DFT results

[r2SCAN meta-GGA] Pd3RhO6 (Cmmm): principal EFG component Vzz at the Rh site = -5.25 ×10²¹ V/m², ηQ(Rh) = 0.60
[r2SCAN meta-GGA] La5Si2 (C2/c, #15): La 5d contribution to N(EF) in states per eV per La atom = 0.98, La 4f contribution to N(EF) in states per eV per La atom = 0.092, Si 3p contribution to N(EF) in states per eV per Si atom = 0.27
[r2SCAN meta-GGA] Bi4O14Ta3 (C2/c, #15): O 2p PDOS per atom integrated over occupied states = 4.9, occupied O 2p band center relative to the Fermi level = -2.82 eV
[r2SCAN meta-GGA] AgPd2Zr (Pmmn, #59): Zr 4d contribution to N(EF) in states per eV per Zr atom = 0.87, Pd 4d contribution to N(EF) in states per eV per Pd atom = 0.14, Ag 4d contribution to N(EF) in states per eV per Ag atom = 0.051